compound	symmetry	case	theory	remark	surface energy [J/m2]	observed
PbSnSeTe	R3m	(11-20) surface, 4.5 Å film	LAK	doubtful: it includes the strain energy of another functional's geometry	0.12	-
potassium lanthanum palladium oxide KLaPdO3	C2/m	(100) surface, film 13.0 angstroms in thickness	MACE-MPA-0 (machine-learned potential)	-	0.54	-
rutile-type SiO2(110) surface	-	film 12.0 angstroms in thickness	PBE+D3(BJ)	doubtful: it includes the strain energy of another functional's geometry	1.51	SiO2 (amorphous): mean surface energy 0.26 J/m² (296 K, total surface energy (enthalpy), heat of solution)
HfCoNiSi2	C2/m	(010) surface, 7.4 Å film	WC	doubtful: it includes the strain energy of another functional's geometry	2.76	-